Simulation summary

With HSE06 with r2SCAN's spin-orbit shift, we obtain for GeI2 on phosphorene a calculated bandgap of phosphorene of 1.55 eV and a calculated bandgap of GeI2 of 2.66 eV.

With r2SCAN+rVV10 with HSE06 band edges, we obtain for a MgBr2(0001)/Cs2HgO2(001) heterostructure, coincidence cell 2 a VBM of MgBr2 relative to Cs2HgO2 of -4.21 eV and a CBM of MgBr2 relative to Cs2HgO2 of -2.16 eV.

Calculations on TaB(010) deposited on BP(110), coincidence cell 2 with r2SCAN+rVV10 yield a shortest film–substrate distance of 2.26 Å and an interface dipole potential step ΔV of -0.752 eV.

Calculations on a ZrS2(0001)/HfS2(0001) heterostructure with r2SCAN+rVV10 with HSE06 band edges yield a VBM of ZrS2 relative to HfS2 of 0.0550 eV and a CBM of ZrS2 relative to HfS2 of -0.120 eV.

With r2SCAN+rVV10, we obtain for LaH2(111) deposited on LiF(100) (remark: this method failed a lab check: work of separation) a work of separation W_sep of 0.333 J/m².

Calculations on Fm-3m MgO(100) on P-43m Cu3NbSe4(100) with r2SCAN+rVV10 yield a shortest film–substrate distance of 1.91 Å.

With HSE06+SOC, we obtain for the interface of Cd0.3125Hg0.6875Te with Hg0.375Cd0.625S0.3125Te0.6875, strained to CdTe (110) a CBM of Hg0.375Cd0.625S0.3125Te0.6875 relative to Cd0.3125Hg0.6875Te of -0.0210 eV, a VBM of Cd0.3125Hg0.6875Te relative to Hg0.375Cd0.625S0.3125Te0.6875 of 0.261 eV, a calculated bandgap of Cd0.3125Hg0.6875Te of 0.107 eV and a calculated bandgap of Hg0.375Cd0.625S0.3125Te0.6875 of 0.347 eV.

With r2SCAN+rVV10, we obtain for Fm-3m Cu(100) on Fm-3m CaO(100) a shortest film–substrate distance of 2.16 Å and an interface dipole potential step ΔV of 2.18 eV.